Calculated properties

When the reaction Ge-O-H* + TiCl4 → Ge-O-TiCl3* + HCl (next cycle's ligand exchange; following O-H* + GeCl4 → O-GeCl3* + HCl and then O-GeCl3* + H2O → O-GeCl2(OH)* + HCl and then O-GeCl2(OH)* + H2O → O-GeCl(OH)2* + HCl and then O-GeCl(OH)2* + H2O → O-Ge(OH)3* + HCl; the grafted Ge is bonded to one O of the surface) on α-cristobalite SiO2(101) with 4.9 single silanols per nm² (1.63 nm² cell) is calculated with transition-state theory on r²SCAN+rVV10 (remark: this method missed its lab check on barriers), the log10 of the reaction rate per free site (s⁻¹) from the gas phase at 1 Torr and 100 °C is 3.1, the log10 of the reaction rate per free site (s⁻¹) from the gas phase at 1 Torr and 200 °C is 2.7, the log10 of the reaction rate per free site (s⁻¹) from the gas phase at 1 Torr and 300 °C is 2.6, the log10 of the reaction rate per free site (s⁻¹) from the gas phase at 1 Torr and 400 °C is 2.5, the common logarithm of the rate coefficient in s⁻¹ for reaction from the adsorbed state at T = 100 °C is 4.7 and the common logarithm of the rate coefficient in s⁻¹ for reaction from the adsorbed state at T = 200 °C is 6.5.